crystal, space group, theory, result
orthorhombic BNZr₄, Imma, DFT-r2SCAN, imaginary part of the interband dielectric function at 3 eV 9.6; imaginary part of the interband dielectric function at 5 eV 7.9
La3Ni2Si3, Cmcm, DFT-r2SCAN, imaginary part of the interband dielectric function at 3 eV 13; imaginary part of the interband dielectric function at 5 eV 9.1
tetragonal AlMn₄Ta₃, P4/mmm, DFT-r2SCAN, imaginary part of the interband dielectric function at 0.5 eV 32; imaginary part of the interband dielectric function at 0.75 eV 30; imaginary part of the interband dielectric function at 1 eV 32; imaginary part of the interband dielectric function at 1.25 eV 32; imaginary part of the interband dielectric function at 1.5 eV 30; imaginary part of the interband dielectric function at 2 eV 29
Sc3ZrB8, P6/mmm, DFT-r2SCAN, imaginary part of the interband dielectric function at 0.5 eV 29; imaginary part of the interband dielectric function at 0.75 eV 34; imaginary part of the interband dielectric function at 1 eV 14; imaginary part of the interband dielectric function at 1.25 eV 6.7; imaginary part of the interband dielectric function at 1.5 eV 3.4; imaginary part of the interband dielectric function at 2 eV 8.2
Ca2CuAg3, Fmmm, DFT-r2SCAN, imaginary part of the interband dielectric function at 3 eV 5.0; imaginary part of the interband dielectric function at 5 eV 3.2
tetragonal ordered ZrCuSiAs₀.₅P₀.₅, P4mm, DFT-r2SCAN, imaginary part of the interband dielectric function at 3 eV 15; imaginary part of the interband dielectric function at 5 eV 13
La6PtSe3S2, C2/m, r2SCAN+rVV10, imaginary part of the interband dielectric function at 0.5 eV 55; imaginary part of the interband dielectric function at 0.75 eV 29; imaginary part of the interband dielectric function at 1 eV 22; imaginary part of the interband dielectric function at 1.25 eV 13; imaginary part of the interband dielectric function at 1.5 eV 7.4; imaginary part of the interband dielectric function at 2 eV 3.2
tetragonal Al₃Pd₂Rh, P4/mmm, DFT-r2SCAN, imaginary part of the interband dielectric function at 0.5 eV 44; imaginary part of the interband dielectric function at 0.75 eV 47; imaginary part of the interband dielectric function at 1 eV 26; imaginary part of the interband dielectric function at 1.25 eV 11; imaginary part of the interband dielectric function at 1.5 eV 6.7; imaginary part of the interband dielectric function at 2 eV 5.5
rhombohedral Au₄LaMg₂Y, R3̄m, DFT-r2SCAN, imaginary part of the interband dielectric function at 0.5 eV 58; imaginary part of the interband dielectric function at 0.75 eV 29; imaginary part of the interband dielectric function at 1 eV 22; imaginary part of the interband dielectric function at 1.25 eV 17; imaginary part of the interband dielectric function at 1.5 eV 18; imaginary part of the interband dielectric function at 2 eV 10
tetragonal Au₃HfPd₄, P4/mmm, DFT-r2SCAN, imaginary part of the interband dielectric function at 0.5 eV 23; imaginary part of the interband dielectric function at 0.75 eV 15; imaginary part of the interband dielectric function at 1 eV 22; imaginary part of the interband dielectric function at 1.25 eV 31; imaginary part of the interband dielectric function at 1.5 eV 33; imaginary part of the interband dielectric function at 2 eV 38
SrPtSb, I41md, r2SCAN+rVV10, imaginary part of the interband dielectric function at 3 eV 8.3; imaginary part of the interband dielectric function at 5 eV 6.3
hexagonal Au₃Hf₃Ni₂, P6̄2m, DFT-r2SCAN, imaginary part of the interband dielectric function at 3 eV 18; imaginary part of the interband dielectric function at 5 eV 8.4
MgAg2, Cmcm, DFT-r2SCAN, imaginary part of the interband dielectric function at 0.5 eV 89; imaginary part of the interband dielectric function at 0.75 eV 36; imaginary part of the interband dielectric function at 1 eV 13; imaginary part of the interband dielectric function at 1.25 eV 5.9; imaginary part of the interband dielectric function at 1.5 eV 3.3; imaginary part of the interband dielectric function at 2 eV 4.2
MgIr6Ga5, Cmmm, DFT-r2SCAN, imaginary part of the interband dielectric function at 0.5 eV 18; imaginary part of the interband dielectric function at 0.75 eV 18; imaginary part of the interband dielectric function at 1 eV 24; imaginary part of the interband dielectric function at 1.25 eV 24; imaginary part of the interband dielectric function at 1.5 eV 20; imaginary part of the interband dielectric function at 2 eV 17
tetragonal Ca₂GaGe₄Ni₃, P4̄m2, DFT-r2SCAN, imaginary part of the interband dielectric function at 0.5 eV 71; imaginary part of the interband dielectric function at 0.75 eV 34; imaginary part of the interband dielectric function at 1 eV 29; imaginary part of the interband dielectric function at 1.25 eV 21; imaginary part of the interband dielectric function at 1.5 eV 13; imaginary part of the interband dielectric function at 2 eV 13
LaMg3Ag2, P6/mmm, DFT-r2SCAN, imaginary part of the interband dielectric function at 0.5 eV 71; imaginary part of the interband dielectric function at 0.75 eV 50; imaginary part of the interband dielectric function at 1 eV 33; imaginary part of the interband dielectric function at 1.25 eV 24; imaginary part of the interband dielectric function at 1.5 eV 22; imaginary part of the interband dielectric function at 2 eV 11
tetragonal OsPt₃Si₄Th₂, P4̄m2, DFT-r2SCAN, imaginary part of the interband dielectric function at 3 eV 16; imaginary part of the interband dielectric function at 5 eV 11
In2Ga, C2/m, DFT-r2SCAN, imaginary part of the interband dielectric function at 3 eV 6.0; imaginary part of the interband dielectric function at 5 eV 1.2
cubic GaN₂PdTi₆, Fm3̄m, DFT-r2SCAN, imaginary part of the interband dielectric function at 3 eV 10; imaginary part of the interband dielectric function at 5 eV 11
rhombohedral ordered HgTe₀.₅Se₀.₅, R3m, r2SCAN+rVV10, imaginary part of the interband dielectric function at 3 eV 7.1; imaginary part of the interband dielectric function at 5 eV 8.0
monoclinic Ag₅Zn₇, C2/m, DFT-r2SCAN, imaginary part of the interband dielectric function at 3 eV 9.5; imaginary part of the interband dielectric function at 5 eV 3.0
tetragonal Ca₂Ga₁₂Pt, P4/mmm, DFT-r2SCAN, imaginary part of the interband dielectric function at 0.5 eV 36; imaginary part of the interband dielectric function at 0.75 eV 38; imaginary part of the interband dielectric function at 1 eV 41; imaginary part of the interband dielectric function at 1.25 eV 29; imaginary part of the interband dielectric function at 1.5 eV 28; imaginary part of the interband dielectric function at 2 eV 28
Sc3HfZr, C2/m, DFT-r2SCAN, imaginary part of the interband dielectric function at 3 eV 13; imaginary part of the interband dielectric function at 5 eV 5.8
LaBe3P3, Pnma, DFT-r2SCAN, imaginary part of the interband dielectric function at 0.5 eV 2.7; imaginary part of the interband dielectric function at 0.75 eV 2.6; imaginary part of the interband dielectric function at 1 eV 2.1; imaginary part of the interband dielectric function at 1.25 eV 1.9; imaginary part of the interband dielectric function at 1.5 eV 3.1; imaginary part of the interband dielectric function at 2 eV 3.5
tetragonal AgLaNiP₂, P4/nmm, DFT-r2SCAN, imaginary part of the interband dielectric function at 0.5 eV 38; imaginary part of the interband dielectric function at 0.75 eV 23; imaginary part of the interband dielectric function at 1 eV 18; imaginary part of the interband dielectric function at 1.25 eV 18; imaginary part of the interband dielectric function at 1.5 eV 15; imaginary part of the interband dielectric function at 2 eV 13
hexagonal Ca₅Pb₃, P6₃/mcm, DFT-r2SCAN, imaginary part of the interband dielectric function at 3 eV 9.9; imaginary part of the interband dielectric function at 5 eV 6.1
C15 YFe2, Fd-3m, DFT-r2SCAN, imaginary part of the interband dielectric function at 0.5 eV 58; imaginary part of the interband dielectric function at 0.75 eV 37; imaginary part of the interband dielectric function at 1 eV 31; imaginary part of the interband dielectric function at 1.25 eV 30; imaginary part of the interband dielectric function at 1.5 eV 26; imaginary part of the interband dielectric function at 2 eV 24
rhombohedral C₃V₄, R3̄m, DFT-r2SCAN, imaginary part of the interband dielectric function at 3 eV 18; imaginary part of the interband dielectric function at 5 eV 9.6
trigonal P₂Pt₂SrY, P3̄m1, DFT-r2SCAN, imaginary part of the interband dielectric function at 0.5 eV 18; imaginary part of the interband dielectric function at 0.75 eV 11; imaginary part of the interband dielectric function at 1 eV 30; imaginary part of the interband dielectric function at 1.25 eV 34; imaginary part of the interband dielectric function at 1.5 eV 13; imaginary part of the interband dielectric function at 2 eV 7.8
tetragonal Au₄InY₅, P4/mmm, DFT-r2SCAN, imaginary part of the interband dielectric function at 3 eV 9.6; imaginary part of the interband dielectric function at 5 eV 5.9
Ta2MnRh, P4/mmm, DFT-r2SCAN, imaginary part of the interband dielectric function at 3 eV 21; imaginary part of the interband dielectric function at 5 eV 11
hexagonal CuIn₃Mg₃Pd₂, P6̄2m, DFT-r2SCAN, imaginary part of the interband dielectric function at 3 eV 12; imaginary part of the interband dielectric function at 5 eV 3.8